{"formula": "Be2PbSiP4", "sg": "I-4", "case": "on the lattice of Be2GeSiP4", "xc": "DFT (PBEsol)", "density of states within about 0.2 eV of the Fermi level [states/eV per atom]": 0.033}